Simulation summary

Calculations on thoreaulite (Ta₂SnO₆) with HSE06 hybrid DFT yield an average bond length from Ta to its 6 closest atoms of 2.001 Å.
Calculations on the tantalum sulfide Ta₂S₅ (space group C2/c, No. 15) with r2SCAN meta-GGA yield an average bond length from Ta to its 6 closest atoms of 2.492 Å.
With HSE06 hybrid DFT, we obtain for Cu3TaNbO8 (space group P1) (remark: not the ground state) an average bond length from Ta to its 6 closest atoms of 2.007 Å.
Calculations on Ta₂Sn₃S₇Se₃ (space group Cm, No. 8) with r2SCAN+D3(BJ) yield an average bond length from Ta to its 6 closest atoms of 2.512 Å.
Calculations on ordered Ta₀.₇₅Nb₀.₂₅S₂ (space group Immm, No. 71) with r2SCAN meta-GGA yield an average bond length from Ta to its 6 closest atoms of 2.446 Å.
Calculations on TaNbPt3S2Se8 (space group Cm) with r2SCAN+D3(BJ) yield an average bond length from Ta to its 6 closest atoms of 2.604 Å and an average bond length from Nb to its 6 closest atoms of 2.617 Å.
Calculations on the molybdenum tantalum arsenide MoTaAs₃ (space group C2/m, No. 12) with r2SCAN meta-GGA yield an average bond length from Ta to its 6 closest atoms of 2.602 Å.
With r2SCAN meta-GGA, we obtain for ordered Ta₀.₅Nb₀.₅As (space group Pc, No. 7) an average bond length from Ta to its 6 closest atoms of 2.621 Å.
With DFT (PBEsol), we obtain for the titanium tantalum selenide TiTaSe₄ (space group C2/m, No. 12) an average bond length from Ta to its 6 closest atoms of 2.553 Å.
Calculations on Hf4Ta3C7 (space group C2/m) with r2SCAN meta-GGA yield an average bond length from Ta to its 6 closest atoms of 2.251 Å.
Calculations on Ta2MoS5Se (space group Cm) with r2SCAN+D3(BJ) yield an average bond length from Ta to its 6 closest atoms of 2.474 Å.
With r2SCAN meta-GGA, we obtain for M'-LuTaO₄ an average bond length from Ta to its 6 closest atoms of 2.020 Å.